Q: What does DFT (r2SCAN) give for MAX-phase InZr2N?
A: The magnetic moment is 0.00 μB per atom.

Q: What does r2SCAN+rVV10 with HSE06 band edges give for Cu3NbS4(110) (P-43m)/GaAs(110) (F-43m)?
A: The valence offset (film less substrate) is -0.785 eV and the conduction offset (film less substrate) is 0.488 eV.

Q: What does evGW0 from r2SCAN give for Sc3AlO6 (space group R-3)?
A: The least direct gap by evGW0 is 7.78 eV.

Task: estimate the r2SCAN, without spin-orbit coupling, over all directions result for HgMgSe2 (space group No. 122).
Answer: electron effective mass 0.15 electron masses

Q: What does r2SCAN+rVV10 give for Al(100) (Fm-3m) on a HfB2(10-11) (P6/mmm) substrate, coincidence cell 3?
A: The work of separation is 2.66 J/m², the shortest distance across is 2.13 Å and the contact potential is -0.0292 eV.

Q: What does r2SCAN+rVV10 give for Cmce LaOS(110) on P63/mmc MoTe2(0001)?
A: The work of separation is 0.437 J/m², the shortest distance across is 3.21 Å and the interface dipole is -0.551 eV.

Q: What does r2SCAN+rVV10 with HSE06 band edges give for 1L-SnS/1L-ZnPS3 (remark: this method failed a lab check: barrier for holes)?
A: The hole barrier from the lower sheet into the upper is -1.70 eV.

Task: estimate the r2SCAN+rVV10 result for Imm2 Cu2GeTe3(010) on P42/mnm TiO2(110).
Answer: shortest distance across 2.05 Å and interface dipole -0.597 eV

Q: What does r2SCAN+rVV10 with HSE06 band edges give for HfGeTe4(010) (Cmc21)/SnO2(100) (P42/mnm)?
A: The valence offset (film less substrate) is 3.23 eV and the conduction offset (film less substrate) is 1.03 eV.

Q: What does r2SCAN+rVV10 give for In(101) (I4/mmm) on a RbMnF3(111) (Pm-3m) substrate?
A: The shortest distance across is 2.25 Å and the interface dipole is -0.698 eV.

Q: What does r2SCAN+rVV10 with HSE06 band edges give for Fm-3m TbTe(100) on I-42d ZnSnAs2(100) (remark: this method failed a lab check: a barrier's change between two metals on one substrate; 4f levels left out)?
A: The electron barrier is 0.142 eV and the hole barrier is 0.502 eV.

Q: What does r2SCAN+rVV10 with HSE06 band edges give for a Nb3Al2C(100) (P4132)/TbN(100) (Fm-3m) Schottky contact (remark: this method failed a lab check: a barrier's change between two metals on one substrate; 4f levels left out)?
A: The electron barrier is -0.348 eV and the hole barrier is 1.08 eV.

Task: estimate the r2SCAN+rVV10 result for Fm-3m Pt(100) on Pnnm RuP2(101) (remark: this method failed a lab check: work of separation).
Answer: work of separation 3.77 J/m²

Task: estimate the r2SCAN+rVV10 result for SrBiO3(010) (P21/c) on a BAs(110) (F-43m) substrate.
Answer: work of separation 2.21 J/m², shortest distance across 1.33 Å and interface dipole -0.568 eV

Task: estimate the r2SCAN+rVV10 result for NbAs(103) (I41md) on a LiC(101) (Immm) substrate (remark: this method failed a lab check: work of separation).
Answer: work of separation 0.607 J/m²

Q: What does HSE06 + spin-orbit coupling give for an Al0.8125Ga0.1875As/AlAs heterostructure, pseudomorphic on GaAs(110)?
A: The electron barrier from the first layer into the second is -0.102 eV, the hole barrier from the first layer into the second is 0.110 eV, the calculated first layer's gap is 1.96 eV and the calculated second layer's gap is 1.97 eV.

Q: What does r2SCAN+rVV10 with HSE06 band edges give for Cu3TaS4(110) (P-43m)/Ge(110) (Fd-3m)?
A: The valence offset (film less substrate) is -1.56 eV and the conduction offset (film less substrate) is 0.614 eV.

Q: What does r2SCAN+rVV10 give for Pnma PbBi2S4(001) on F-43m CdS(110)?
A: The work of separation is 0.584 J/m², the shortest distance across is 2.57 Å and the interface dipole is -0.251 eV.

Q: What does r2SCAN+rVV10 give for NbTe2(20-1) (C2/m) on a TaB2(0001) (P6/mmm) substrate?
A: The work of separation is 1.91 J/m², the shortest distance across is 2.73 Å and the contact potential is 0.135 eV.

Task: estimate the r2SCAN+rVV10 with HSE06 band edges result for a Sn(110) (I41/amd)/Ba2SnO4(001) (I4/mmm) Schottky contact (remark: this method failed a lab check: a barrier's change between two metals on one substrate).
Answer: electron barrier 0.869 eV and hole barrier 3.55 eV

Q: What does r2SCAN+rVV10 give for Pnma PtSi(100) on Pm-3m BaSnO3(100) (remark: this method failed a lab check: work of separation)?
A: The work of separation is 2.63 J/m².

Q: What does DFT (r2SCAN) give for AuSr on an amorphous HfO2 substrate (remark: a learned potential made the glass)?
A: The work function of the parted electrode is 2.58 eV and the unrelaxed work of separation is 2.08 J/m².

Task: estimate the r2SCAN+rVV10 with HSE06 band edges result for SrF2(111) (Fm-3m)/Sr2Ge(100) (Pnma).
Answer: valence offset (film less substrate) -7.71 eV and conduction offset (film less substrate) 0.574 eV

Q: What does r2SCAN+rVV10 give for WN(0001) (P-6m2) on a Bi2Te3(0001) (R-3m) substrate?
A: The shortest distance across is 2.70 Å and the interface dipole is 0.887 eV.